| Formula | Symmetry | Functional | Remark | Energy of mixing from Ag8SbP2 and Ag8SbAs2 in the C2/m structure [meV/atom] |
|---|---|---|---|---|
| Ag8AsPSb | C2, No. 5 | PET-MAD-S 1.6 (machine-learned potential) | doubtful: the cell and its end members may not have kept one structure | 3.898 |